| Formula | Symmetry | Case | Theory | Remark | Result |
|---|---|---|---|---|---|
| Cu₂O(100) with a bridging OH density of 5.6 nm⁻², as a model of the native oxide on Cu | - | reaction Hf(NMe2)4 → Hf(NMe2)3* + NMe2* (Hf(NMe2)4 = tetrakis(dimethylamido)hafnium) at a full inhibitor layer of ethanol (bound by EtOH + OH* → C2H5O* + H2O; 5.6 per nm²), less one molecule per cell,, surface cell area 1.43 nm² | rev-vdW-DF2//r²SCAN+rVV10 | not checked against measurements; an unconfirmed saddle | transition-state energy referenced to the reactants at infinite separation 1.70 eV; Ea from the adsorbed state 2.26 eV |
| Si | - | substitutional arsenic impurity paired with carbon at an interstitial site, spin magnetic moments of 1 and 0 μB in charge states 0 and -1, respectively | r2SCAN | it has rearranged away from the named sites; such barriers missed their lab check, and real ones can be far lower | classical thermal barrier for electron capture from the 1D configuration-coordinate model, starting charge state 0 0.05 eV; Marcus electron-capture barrier, q = 0 0.05 eV; Marcus barrier for hole capture in charge state -1 0.81 eV |
| polar orthorhombic (space group No. 29) HfO₂ with Zr on 75% of cation sites, the dopants arranged to fill adjacent cation planes normal to c in turn | - | Zr₂₄Hf₈O₆₄ cell at its equilibrium lattice parameters | LDA | not checked against measurements | mean electronic dielectric constant 5.42 |
| Mo₅Si₃ | I4/mcm, No. 140 | vacancy on the molybdenum sublattice, the 16k Mo site | r²SCAN + defect scattering theory | not checked against measurements | Δρ0,avg/c in the dilute limit 49.4 μΩ cm per at.%; Δρ0,a/c in the dilute limit 48.6 μΩ cm per at.%; dilute-limit defect resistivity per at.% for current along c 51.1 μΩ cm per at.% |
| the gas-phase addition WO2Cl2 + Si2H6 → W(SiH3O)2Cl2 | - | - | r²SCAN-D4//ωB97X-D3(BJ) | not checked against measurements; spin-contaminated; strong spin-orbit coupling is left out | activation enthalpy at 298 K relative to the separated reactants on the singlet surface 177.8 kJ/mol |
| second transition state in the aqueous oxidation of the Si-H bond of Si(SiH3)(NH2)(OH)-H (a cluster model of silicon with nitrogen) by HO2⁻ | - | 3 further explicit waters, etchant at 1 mol/L, multistep oxidation; at this point: H-O forms, Si-H breaks, O-O breaks and H transfer | B3LYP-D4/C-PCM | - | silicon–hydrogen separation along the bond to the leaving group 1.622 angstrom; abs(ν_imag) 632 cm-1 |
| bare cubic TaN(100), distorted | - | O atom (bonded to H and C, and to Ta of the surface) of intact adsorbed acetic acid, coverage 0.65 per nm² | r²SCAN+rVV10 | the thin slab distorts; the surface is metastable, as it has a lower form; at best metastable, as a reacted form is lower | O–H bond length 0.97 angstrom; O–C bond length 1.56 angstrom; O(adsorbate)-Ta(surface) bond distance 2.22 angstrom; vertical offset Δz from the highest non-H atom of the pre-adsorption surface 1.6 angstrom |
| hydroxylated α-Al₂O₃(0001) with 15.3 bridging OH/nm² | - | reaction O-H* + MoOCl4 → O-MoOCl3* + HCl (first ligand exchange), 1.37 nm² supercell | transition-state theory on rev-vdW-DF2//r²SCAN+rVV10 | r2SCAN+rVV10 missed its lab check on barriers; a lower path may exist; the products lie above the transition state | log10 of the reaction rate per free site in s⁻¹ from the gas at 1 Torr and 300 °C 4.4; log10 of the reaction rate per free site in s⁻¹ from the gas at 1 Torr and 400 °C 3.9; log10(k/s⁻¹) from an intermediate at 100 °C 7.8; log10(k/s⁻¹) from an intermediate at 200 °C 8.9; log10(k/s⁻¹) from an intermediate at 300 °C 9.6; log10(k/s⁻¹) from an intermediate at 400 °C 10.2 |
| (101̄0) face of beta-Si₃N₄, initially unpassivated, after 3.0 N per square nanometer are each substituted with 3 Cl | - | 1.32 nm² supercell | r²SCAN+rVV10 | a rebuilt layer, which a real surface needn't reach; this coverage is unstable against its neighbours, or a lower structure was missed | mean net atomic charge (Bader) before modification, surface Si that gains 1 added Cl neighbours 3.12 e; mean QTAIM (Bader) atomic charge of surface Si in the modified surface, 1 added Cl attached 3.15 e; mean Si–N back-bond length before modification, for back bonds that stay intact, surface Si bonded to 1 of the added Cl 1.645 angstrom; average length of the unbroken Si–N back bonds after surface modification, for surface Si atoms with 1 added Cl attached 1.761 angstrom |
| star-C4 adsorbed on Al-terminated γ-TiAl(110) | - | star-C4: three bare carbon atoms around a fourth | rev-vdW-DF2 | - | d(C_ads–Al_surf), shortest 1.94 angstrom; d(C_ads–Ti_surf), shortest 2.05 angstrom; d_C–C of the adsorbed species 1.47 angstrom |
| pseudomorphic Re on monolayer WS2 | - | - | PBEsol | the same calculation in r2SCAN+rVV10 missed its lab check on wetting | film growth energy per atom for ML 1 with unstrained bulk metal as the reference (negative sign = wetting) 3.74 eV; ΔE per atom for adding monolayer 2 from unstrained bulk metal -0.29 eV; ΔE per atom for adding monolayer 3 from unstrained bulk metal 0.93 eV; first-monolayer wetting energy per unit area relative to the bulk metal (negative = wetting) 6.99 J m⁻²; energy released per atom on forming the first monolayer from free gas-phase atoms (positive if exothermic) 5.04 eV |
| cyclo[C(CO)CHCHCHCH]* fragmentation to cyclo[CCHCHCHCH]* + CO* on the (211) surface of rhodium | - | - | harmonic transition-state theory on RPBE//rev-vdW-DF2 | - | decadic logarithm of the forward rate coefficient in s⁻¹ at 200 °C 5.9; decadic logarithm of the forward rate coefficient in s⁻¹ at 300 °C 7.3; decadic logarithm of the forward rate coefficient in s⁻¹ at 400 °C 8.2; common logarithm of the rate constant of the back reaction in s⁻¹ per site, at 300 °C and unit coverages 0.3; log10 of the reactive uptake coefficient per gas-surface collision at T = 300 °C 0.0 |
| hydroxylated monoclinic HfO2(-111), with 2.3 terminal OH and 2.3 bridging OH per nm² | - | reaction O-H* + AlCl3 → O-AlCl2* + HCl (first ligand exchange), cell area 1.31 nm² | r²SCAN+rVV10 | not checked against measurements | reaction energy at the best site found, after byproduct desorption and relative to the separated reactants -2.20 eV |
| SrPd₂Bi₂ | P4/nmm, No. 129 | after r2SCAN structural relaxation | r2SCAN | without dispersion, so weakly bound layers or chains may lie too far apart | (ρ₀λ)_a, constant mean free path 15.0 ×10⁻¹⁶ Ω m²; ρλ along the c axis at constant λ 49.0 ×10⁻¹⁶ Ω m²; resistivity-mean free path product ρλ in the constant-λ approximation (from the orientationally averaged conductivity) 19.6 ×10⁻¹⁶ Ω m² |
| gas-phase DEA reaction CH₂FCHF + e⁻ → CH₂FCH + F⁻ | - | parent molecule: 1,2-difluoroethyl radical | PBE0-D3(BJ)//ωB97X-D3(BJ) | not checked against measurements; a ground state's spin is unsure | thermochemical threshold Eth(0 K) 1.95 eV |
| an isolated pair of neutral Se and Lu atoms | - | lowest electronic state found, spin-unrestricted | scalar-relativistic r²SCAN | spin-contaminated, so the true ground state's may differ | number of excess majority-spin electrons at a distance of 1.3 Å 1 |
| t-ZrO₂:Cd (P42/nmc) with 6.25% Cd on the cation sublattice and 3.12% charge-compensating V_O on the O sublattice | - | 0 GPa, Zr₃₀Cd₂O₆₂ quasirandom supercell, single configuration | r²SCAN+rVV10 | - | ⟨Z*⟩ of Cd 2.58 e; ⟨Z*⟩ of Zr 5.41 e; ⟨Z*⟩ of O -2.70 e |
| the gas-phase dissociation PH2(NMe2) → PH(NMe2) + H | - | - | CCSD(T)//ωB97X-D3(BJ) | not checked against measurements | ΔE_diss(0 K) 3.14 eV |
| 4H-SiC | P63mc | Ga on C's site, 4H polytype, hexagonal (h) C site, charge +1, 2 unpaired electrons, no free-carrier scattering, 1e20 defects/cm³ | PBEsol (partly with r²SCAN force constants) + T-matrix and Boltzmann transport | the same calculation in r2SCAN missed its lab check on dopants that give free carriers; the defect's scattering is probably a little low; leaves out scattering by the defect's spin or reorientation; from a small supercell, whose images affect the defect strongly; sensitive to a small gap between the defect's levels | 300 K lattice thermal conductivity k⊥c 128 W/(m K); c-axis lattice thermal conductivity κL at 300 K 117 W/(m K) |
| gas-phase dissociative ionization e⁻ + SnCl4(SMe2) → SnCl3(SMe2) + Cl⁺ + 2 e⁻ | - | - | r²SCAN-D4//ωB97X-D3(BJ) | not checked against measurements | thermochemical threshold Eth(0 K) 16.35 eV |
| rutile TiO₂ supercell (16 formula units) containing 1 oxygen vacancy and 1 Mg substituting for Ti | - | most stable configuration found, fully relaxed cell, monoclinic Cm, parent rutile axes with a ≤ b, monodomain, constant strain, T = 0 K | LDA | the same calculation in r2SCAN+rVV10 missed its lab check; undoped rutile TiO2 comes out much too soft | smallest principal component of the static permittivity tensor 105; intermediate principal static dielectric constant 159; largest principal static dielectric constant 285 |
| α-quartz SiO2 | P3221 | Pt on Si's site | r2SCAN | this charge state isn't settled | closest platinum–oxygen distance, charge state +1 1.86 angstrom; off-centre displacement of the Pt atom at charge +1 0.19 angstrom |
| bare (1̄11) surface of monoclinic ZrO₂ | - | surface Zr atom (bonded to 6 O, and to Br of the adsorbate; 1.3 Å below the adsorbate-free surface's top heavy atom) beside reacted HBr (split into Br (on Zr) and H (on O)), surface coverage 0.75 nm⁻² | PBEsol ΔSCF on r²SCAN+rVV10 geometries | its lab check passed, but had no case like this; its calibration, in a metal, may not carry over; other products may be lower; less sure for a transition metal in a compound | EB(Zr 3d5/2) (adsorbate-free surface E_vac = 0, calibrated to one experimental line) 186.44 eV |
| gas-phase dissociation GaH2(SiMe3)⁺ → GaH(SiMe3) + H⁺ | - | - | ωB97M-V//ωB97X-D3(BJ) | not checked against measurements | dissociation energy (T = 0 K) 8.79 eV |